DFT (PBEsol) predicts that TaWC2 in P4/mmm (-1.2% equibiaxial strain in (001)) has a length of lattice vector a of 3.073 angstrom, a c of 4.404 angstrom, a mass density of 15.52 g/cm3, a mean NN distance of 2.173 angstrom, a shortest bond length from W to its first coordination sphere of 2.173 angstrom and a first-shell W bond distance (max.) of 2.202 angstrom. DFT (PBE) gives Ti2CTe2 in I4/mmm (lattice parameters set to Hf2CTe2 values) a DOS near EF (about ±0.2 eV) of 0.926 states/eV per atom, a spin polarisation near the Fermi level of 26.11 % and a max. atomic spin moment ms of 0.084 μB.